First-principles data

- a shorted capacitor of wurtzite AlN (0001) between Co-ended CoAl(001) electrodes, 8 cation planes thick, CsCl-type CoAl strained to fit the film, abrupt single-domain model: spin-polarized r²SCAN+rVV10 on geometries relaxed without spin (remark: the same calculation in r2SCAN+rVV10 missed its lab check; includes any change in the interface's bonding) change in electron Schottky barrier height on polarization reversal (P away from minus toward the electrode) 0.53 eV
- anatase TiO2 co-doped with 1 Bi on Ti and 1 F on O sites per 8 formula units, lowest arrangement found, stress-free, space group Cm: r²SCAN+rVV10 (remark: not checked against measurements; functionals give different space groups) calculated VBM–CBM gap 1.95 eV
- the reaction cyclo[C(CH2CH3)CH2CH2CH2CH2CH]* → cyclo[C(CH2CH3)CH2CH2CH2CHCH]* + H* on Ru(10-15): r²SCAN+rVV10//rev-vdW-DF2 (remark: the same calculation in rev-vdW-DF2 missed its lab check) intrinsic activation energy of the surface step, from the adsorbed reactant 0.06 eV, apparent activation energy relative to the gas-phase reactant -2.50 eV
- elementary step CCC* → C2* + C* on RhAl(110) with mixed Al/Rh termination: r²SCAN+rVV10//rev-vdW-DF2 (remark: the same calculation in rev-vdW-DF2 missed its lab check) intrinsic activation energy of the surface step, from the adsorbed reactant 1.38 eV
- the reaction SiCl(CH3)3* → Si(CH3)3* + Cl* on Cu(111): r²SCAN+rVV10//rev-vdW-DF2 (remark: not checked against measurements) reaction energy at infinite separation of the adsorbed species -0.44 eV
- tetragonal perovskite O3PbTi, Mo_i center: DD-RSH-CAM (remark: a lower state may be missing; less sure for a partly filled d or f shell; an unsure finite-size correction; this method missed its lab check) ε(+6/+5) − E_v 0.76 eV, E_c − ε(+6/+5) 3.12 eV
- fluorinated rutile TiO2(110), with 5.2 terminal F and 5.2 bridging F per nm², etch step *TiF2 + HCl(g) → *TiF2-Cl + H (on 1 O) (HCl splitting its H-Cl bond), at a site where one Ti atom starts bonded to O at 1.86, O at 1.90, O at 1.90, O at 2.02, F at 1.97, F at 1.97 Å, 1.15 nm² cell: HSE06-D3(BJ)//r²SCAN+rVV10 (remark: not checked against measurements; sensitive to the slab's thickness; the surface is metastable, as it has a lower form) pre-reaction adsorption energy, negative for a bound state -0.25 eV
- amorphous indium gallium oxide with an atomic In:Ga ratio of 3:1, In atom (bonded to 5 O; to 6 O without the defect; 3.44 Å from the defect) at interstitial H (charge -1; as H on metal; nearest metals In at 1.9 Å, In at 2.0 Å, Ga at 3.0 Å, In at 3.1 Å and In at 3.4 Å): LAK on r²SCAN geometries (remark: such values missed their lab check, which had only other elements; a learned potential made the glass; usually not the lowest form at this charge; includes a lasting rearrangement of the glass) C_Q (e²qQ/h) of ¹¹⁵In -293 MHz
- a-WO3 surface (4.1 OH nm⁻²) representing the native oxide of tungsten, reaction O-H* + MoO2Cl2 → O-MoOCl2(OH)*, 1.46 nm² cell, gas at 10 Pa: transition-state theory on rev-vdW-DF2//r²SCAN+rVV10 (remark: this method missed its lab check on sticking probabilities; one patch of a glass that a learned potential made; the product can fall back, so it assumes a further step that takes 1 s; with estimated vibrations) log10 of the net rate per site in s⁻¹ at 150 °C, ignoring competing reactions -6.1, log10 of the net rate per site in s⁻¹ at 250 °C, ignoring competing reactions -7.6, log10 of the net rate per site in s⁻¹ at 350 °C, ignoring competing reactions -8.6, log10 of the net rate per site in s⁻¹ at 450 °C, ignoring competing reactions -9.3
- surface reaction WOF4(ads) + SiH3(ads) → WOF3(ads) + SiH3F(ads) on W(110): optB88-vdW//rev-vdW-DF2 (remark: the same calculation in rev-vdW-DF2 missed its lab check) activation energy relative to the separately adsorbed reactants 0.56 eV
- AsIn, I_As center: DD-RSH-CAM + a hydrogenic model with r²SCAN's band mass (remark: spin-orbit coupling matters here, and is left out; this method missed its lab check) ε(+2/+1) − E_v 0.52 eV, E_c − ε(+2/+1) 0.01 eV, ε(+1/0) − E_v 0.53 eV, E_c − ε(+1/0) 0.00 eV
- Cl atom elimination from MoCl2(CO)2 upon gas-phase electron capture to leave the MoCl(CO)2⁻ anion: CCSD(T)//ωB97X-D3(BJ) (remark: not checked against measurements) 0 K thermochemical threshold energy 1.39 eV
- P-doped silica glass (PSG, atomic P/Si = 1/8, Si32P4O74 supercell), reaction Si-O + HF → Si-F + H-O of one molecule with one Si-O bond, at one 1.6 Å bond picked as typical, with the attacked Si bonded to 4 O, and the leaving O to 2 Si at an angle of 156° to the bond, in the product: r²SCAN+rVV10 (remark: the glass is a bond-switching model) r(Si_attacked–O_leaving) 2.69 Å, Si–F_mol distance at the attacked Si 1.58 Å, distance between the F of the molecule and the transferred H 4.07 Å, leaving O–transferred H separation 0.97 Å
- Si, Se_Si–N_Si pair, charge +1, C3v symmetry, local vibrational mode: the only one, 2-fold degenerate: RPBE at r²SCAN's lattice harmonic wavenumber for a supercell of 64 lattice sites 665 1/cm
- amorphous SiO2 with 4.1 OH per nm², reaction O-H* + Hf(NEtMe)4 → O-Hf(NEtMe)3* + HNEtMe (Hf(NEtMe)4 = tetrakis(ethylmethylamido)hafnium) at a full inhibitor layer of (dimethylamino)trimethylsilane (bound by SiMe3(NMe2) + H* → SiC3H9* + C2H7N; 2.8 per nm²), less one molecule per cell,, 1.45 nm² cell, gas at 10 Pa: transition-state theory on ωB97M-V//r²SCAN+rVV10 (remark: not checked against measurements; one patch of a glass that a learned potential made; the slab has a lower form; with estimated vibrations) activation energy from the local Arrhenius slope for gaseous product desorption at 250 °C 0.76 eV, common logarithm of k_des in s⁻¹ for the volatile product at 250 °C 10.8
- formation of [Zr(H2PO2)(OH)3(H2O)2] from [Zr(OH)4(H2O)2], H2PO2⁻ and H⁺ in aqueous solution with release of H2O, ligand, in any protonation state: hypophosphite: LC-ωPBE-D3(BJ)/SMD//B3LYP-D4 with no outer waters and a literature proton hydration energy (remark: not checked against measurements, and ωB97M-V/SMD's mean absolute error on binding constants is 8.1 log units) log K_eq at 25 °C 15.0
- gaseous Sr(allyl)⁺, singlet, cation of: (allyl)strontium: ωB97X-D3(BJ) shortest Sr–C bond length (central atom to ligand) 2.545 Å, center-to-ligand d_max(Sr–C) 2.617 Å
- CSi (P63mc, No. 186), interstitial Cu at the (5,3) triple Shockley stacking fault on the (0001) plane, 4H polytype, Zhdanov numbers counted towards the Si face, charge +1, relative to its lowest site in the bulk on the polar fault's lower-energy side: r²SCAN (VASP) (remark: not checked against measurements; uncertain by about 0.01 eV from the potential step across the fault) site energy E_site for a position adjacent to 4 C and offset 0.3 Å from the middle of the fault toward the cation-polar face 0.167 eV, relative energy of the site coordinated by 4 Si and 6 C atoms, 0.3 Å from the fault centre towards the anion-terminated face 1.761 eV, defect site energy at a distance of 2.2 Å from the central plane of the fault in the anion-face direction (coordination: 4 C) 0.112 eV, relative energy of the site coordinated by 4 Si and 6 C atoms, 2.8 Å from the fault centre towards the anion-terminated face 1.721 eV, site energy E_site for a position adjacent to 3 C and offset 2.9 Å from the middle of the fault toward the cation-polar face 0.516 eV, defect site energy at a distance of 4.7 Å from the central plane of the fault in the anion-face direction (coordination: 4 C) 0.047 eV
- Sb2SrZn (Pnma, No. 62), r2SCAN structure, axes b < c < a: r²SCAN+SOC (remark: without dispersion, so weakly bound layers or chains may lie too far apart; its Fermi surface is small, so slight doping could change this greatly) average Fermi velocity 3.25 ×10⁵ m/s
- bare GaN(10-10), etch step *GaCl + Cl2(g) → *GaCl-Cl + Cl (on 1 N) (Cl2 splitting its Cl-Cl bond; once the site has reacted with 1 Cl2), 0.99 nm² cell: r²SCAN+rVV10 (remark: the saddle covers only a later part of the step) Ga-Cl separation at the saddle point (bond formed in the reaction) 2.50 Å, Cl···Cl separation in the transition state, a bond that is broken 3.47 Å, lower bound on the imaginary-mode wavenumber of the transition state 51 1/cm
- gaseous ZnCl(acac), name: (acetylacetonato)chlorozinc: binary-encounter-Bethe (BEB) theory on Hartree-Fock orbitals with an ωB97M-V threshold (remark: not checked against measurements) total electron impact ionisation cross-section at 10 eV 0.112 Å², total electron impact ionisation cross-section at 12 eV 0.544 Å², total electron impact ionisation cross-section at 15 eV 2.01 Å², total electron impact ionisation cross-section at 20 eV 5.50 Å², total electron impact ionisation cross-section at 30 eV 11.2 Å², total electron impact ionisation cross-section at 50 eV 16.6 Å²
- borophosphosilicate glass with three B and two P to 14 Si (modelled as Si28B6P4O75), one CO2 molecule, at one cell's lowest site, centred 2.8 Å from the nearest atom of the undisturbed glass, closest contact C to O 2.82 Å, at rest: r²SCAN+rVV10 (remark: the glass is a bond-switching model) guest harm. vib. freq. (highest, glass fixed) 2410 1/cm, 2nd highest harmonic frequency of the guest (host atoms fixed) 1350 1/cm, 3rd highest guest harmonic frequency in the frozen-host approximation 640 1/cm, 4th highest guest harmonic frequency in the frozen-host approximation 630 1/cm, 5th highest guest harmonic frequency in the frozen-host approximation 130 1/cm, 6th highest guest harmonic frequency in the frozen-host approximation 120 1/cm
- B3 AlP, O_i center, charge -2, no free-carrier scattering, 1e20 defects/cm³: PBEsol (partly with r²SCAN force constants) + T-matrix and Boltzmann transport (remark: the same calculation in r2SCAN missed its lab check on dopants that give free carriers; the defect's scattering is probably a little low) average rate of phonon scattering by defects at 1 THz 0.29 ns⁻¹, average rate of phonon scattering by defects at 1.5 THz 1.7 ns⁻¹, average rate of phonon scattering by defects at 2 THz 6.1 ns⁻¹, average rate of phonon scattering by defects at 3 THz 74 ns⁻¹, average rate of phonon scattering by defects at 4 THz 130 ns⁻¹, average rate of phonon scattering by defects at 6 THz 110 ns⁻¹
- polar orthorhombic (Pca21) HfO2 with Al on 3.12% of the cation sites, Gd on 3.12% of the cation sites and compensating vacancies on 1.56% of the O sites, stress-free, one quasi-random Hf30AlGdO63 cell, lowest unconstrained path found for polarization reversal in 32 formula units: HSE06 on r²SCAN+rVV10 geometries (remark: 4f levels left out) calculated VBM–CBM gap (at the transition state) 5.86 eV